First-principles data

| Compound | Case | Theory | Remark | Result |
|---|---|---|---|---|
| the aqueous cleavage of the Si-Si bond of SiH(OSiH3)2-SiH3 (a cluster model of silicon's native oxide) by HF2⁻ with NH4⁺ | 3 further explicit waters, etchant at 1 mol/L, its parts already together, an alternative to the lowest path found, associative path | r2SCAN-D4/SMD//B3LYP-D4 | this method missed its lab check | Gibbs free energy barrier at 25 °C (largest rise from the reactants or any preceding minimum) 74.4 kJ mol⁻¹ |
| Si–N bond-breaking reaction between HF and SiF3-NHSiF3 (silicon nitride in the cluster approximation) under aqueous conditions | 3 further explicit waters, etchant at 1 mol/L, associative path | r2SCAN-D4/SMD//B3LYP-D4 | this method missed its lab check; ωB97M-V's Si-N barriers are far below those from measured etch rates | Gibbs free energy barrier at 25 °C (largest rise from the reactants or any preceding minimum) 30.8 kJ mol⁻¹; per-bond log10 TST rate (rate in s⁻¹) for 1 M etchant at T = 25 °C 7.4 |
| the aqueous cleavage of the Si-N bond of Si(NH2)2F-NHSiH3 (a cluster model of silicon nitride) by HCl | 3 further explicit waters, etchant at 1 mol/L, its parts already together, associative path | PBE0-D3(BJ)/SMD//B3LYP-D4 | this method missed its lab check; probably overstates the barrier, as another protonated group would leave first; another of the molecules may react from a side branch more easily; ωB97M-V's Si-N barriers are far below those from measured etch rates | Gibbs free energy barrier at 25 °C (largest rise from the reactants or any preceding minimum) 75.3 kJ mol⁻¹; log10 of the reaction rate per bond in 1/s from the Eyring equation at 25 °C with the preassociated etchant complex at 1 M -0.4 |
| H2O2-induced oxidation in water of the Al–P linkage in an Al(OH)2(H2O)–PH2 cluster representing AlP | 3 further explicit waters, etchant at 1 mol/L, multistep oxidation | r2SCAN-D4/SMD//B3LYP-D4 | this method missed its lab check; B3LYP-D4 and ωB97M-V disagree, so the saddle may be misplaced; the metal has fewer neighbors than in many solids, so may react far more easily than its film; the metal may hold too few waters; ωB97M-V's barriers on metals are below measured ones | Gibbs free energy barrier at 25 °C (largest rise from the reactants or any preceding minimum) 35.0 kJ mol⁻¹; per-bond log10 TST rate (rate in s⁻¹) for 1 M etchant at T = 25 °C 6.7 |
| the aqueous oxidation of the Ge-Ge bond of Ge(OH)3-GeH3 (a cluster model of germanium) by H2O2 with NH3 | 3 further explicit waters, etchant at 1 mol/L, its parts already together, multistep oxidation | PBE0-D3(BJ)/SMD//B3LYP-D4 | this method missed its lab check; ωB97M-V's barriers for Ge and SiGe are far above those from measured etch rates | Gibbs free energy barrier at 25 °C (largest rise from the reactants or any preceding minimum) 87.4 kJ mol⁻¹; log10 of the reaction rate per bond in 1/s from the Eyring equation at 25 °C with the preassociated etchant complex at 1 M -2.5 |
| the aqueous cleavage of the Si-O bond of Si(OH)3-OB(OH)2 (a cluster model of borosilicate glass) by HF with H3PO4 | 3 further explicit waters, etchant at 1 mol/L, its parts already together, an alternative to the lowest path found, associative path | LC-ωPBE-D3(BJ)/SMD//B3LYP-D4 | this method missed its lab check | Gibbs free energy barrier at 25 °C (largest rise from the reactants or any preceding minimum) 66.4 kJ mol⁻¹ |
| aqueous oxidation of the Si-Ge bond in SiH(GeH3)(OH)-GeH3, a cluster model of SiGe, by peracetic acid with HF | 3 further explicit waters, etchant at 1 mol/L, its parts already together, an alternative to the lowest path found, multistep oxidation | r2SCAN-D4/SMD//B3LYP-D4 | this method missed its lab check; ωB97M-V's barriers for Ge and SiGe are far above those from measured etch rates | Gibbs free energy barrier at 25 °C (largest rise from the reactants or any preceding minimum) 55.7 kJ mol⁻¹ |
| aqueous cleavage of the In-O bond of In(OH)2(H2O)-OGa(OH)2(H2O) (a cluster model of an oxide of In, Ga, Zn or Sn, such as IGZO or ITO) by HF with H3O⁺ | 3 further explicit waters, etchant at 1 mol/L, its parts already together, a path on which the metal first binds the new group | PBE0-D3(BJ)/SMD//B3LYP-D4 | this method missed its lab check; the metal has fewer neighbors than in many solids, so may react far more easily than its film; the metal may hold too few waters; ωB97M-V's barriers on metals are below measured ones; forms with a further bridge, which can be much lower, were left out | Gibbs free energy barrier at 25 °C (largest rise from the reactants or any preceding minimum) 48.9 kJ mol⁻¹; log10 of the reaction rate per bond in 1/s from the Eyring equation at 25 °C with the preassociated etchant complex at 1 M 4.2 |
| aqueous cleavage of the Ti-N bond of Ti(OOH)(OH)2-NHTi(OH)3 (a cluster model of titanium nitride in peroxide) by acid hydrolysis with H3O⁺ | 3 further explicit waters, etchant at 1 mol/L, hydrolysis | r2SCAN-D4/SMD//B3LYP-D4 | this method missed its lab check; the metal has fewer neighbors than in many solids, so may react far more easily than its film; the metal may hold too few waters; ωB97M-V's barriers on metals are below measured ones; forms with a further bridge, which can be much lower, were left out | Gibbs free energy barrier at 25 °C (largest rise from the reactants or any preceding minimum) 17.6 kJ mol⁻¹; per-bond log10 TST rate (rate in s⁻¹) for 1 M etchant at T = 25 °C 9.7 |
| the aqueous cleavage of the Si-O bond of Si(CH2CH2CF3)(OH)2-OSiH3 (a cluster model of a low-k film or a silane's monolayer) by HF with H3O⁺ | 3 further explicit waters, etchant at 1 mol/L, its parts already together, an alternative to the lowest path found, associative path | LC-ωPBE-D3(BJ)/SMD//B3LYP-D4 | this method missed its lab check | Gibbs free energy barrier at 25 °C (largest rise from the reactants or any preceding minimum) 76.3 kJ mol⁻¹ |
| H3PO4-assisted hydrolysis of the Si-O bond of Si(CH2CH2CF3)(OH)2-OSiH3 in water (cluster model of a low-k film or silane monolayer) | 3 further explicit waters, etchant at 1 mol/L, associative path | LC-ωPBE-D3(BJ)/SMD//B3LYP-D4 | this method missed its lab check | Gibbs free energy barrier at 25 °C (largest rise from the reactants or any preceding minimum) 94.7 kJ mol⁻¹; per-bond log10 TST rate (rate in s⁻¹) for 1 M etchant at T = 25 °C -3.8 |
| aqueous cleavage of the Si-H bond of Si-H at a corner of a ten-atom cage cut from silicon and capped with H, as on a (111) face (a cluster model of silicon) by acid hydrolysis with H3O⁺ | 3 further explicit waters, etchant at 1 mol/L, direct path with no adduct | ωB97M-V/SMD//B3LYP-D4 | this method missed its lab check; probably too high, as the hydronium must stay beside the bond | Gibbs free energy barrier at 25 °C (largest rise from the reactants or any preceding minimum) 188.9 kJ mol⁻¹; per-bond log10 TST rate (rate in s⁻¹) for 1 M etchant at T = 25 °C -20.3; log_10 of the second-order transition-state theory rate constant per bond in M⁻¹ s⁻¹ (25 °C, dilute limit) -20.3 |
| Ge–Si bond scission in aqueous GeH(SiH3)(OH)-SiH3, a molecular model of SiGe, by H2O with the aid of NH3 | 3 further explicit waters, etchant at 1 mol/L, an alternative to the lowest path found, direct path with no adduct | LC-ωPBE-D3(BJ)/SMD//B3LYP-D4 | this method missed its lab check; ωB97M-V's barriers for Ge and SiGe are far above those from measured etch rates | Gibbs free energy barrier at 25 °C (largest rise from the reactants or any preceding minimum) 131.5 kJ mol⁻¹ |
| aqueous cleavage of the Si-O bond of SiF-O at a corner of the cube Si8O12, whose other corners bear H (a cluster model of SiO2) by OH⁻ | 3 further explicit waters, etchant at 1 mol/L, associative path | ωB97M-V/C-PCM//B3LYP-D4 | this method missed its lab check | Gibbs free energy barrier at 25 °C (largest rise from the reactants or any preceding minimum) 55.4 kJ mol⁻¹; per-bond log10 TST rate (rate in s⁻¹) for 1 M etchant at T = 25 °C 3.1 |
| Si-O bond breaking by H2O in the water-solvated SiF3-OSiH3 cluster model of SiO2 | 6 further explicit waters, in pure water, an alternative to the lowest path found, associative path | ωB97M-V/SMD//B3LYP-D4 | this method missed its lab check; rough, as a constrained structure stands in for a saddle | Gibbs free energy barrier at 25 °C (largest rise from the reactants or any preceding minimum) 31.7 kJ mol⁻¹ |
| the aqueous cleavage of the Si-N bond of Si(CH2SiH3)(OH)2-NHSiH3 (a cluster model of SiCN) by HF with H3PO4 | 3 further explicit waters, etchant at 1 mol/L, its parts already together, associative path | ωB97M-V/C-PCM//B3LYP-D4 | this method missed its lab check; ωB97M-V's Si-N barriers are far below those from measured etch rates | Gibbs free energy barrier at 25 °C (largest rise from the reactants or any preceding minimum) 52.9 kJ mol⁻¹; log10 of the reaction rate per bond in 1/s from the Eyring equation at 25 °C with the preassociated etchant complex at 1 M 3.5 |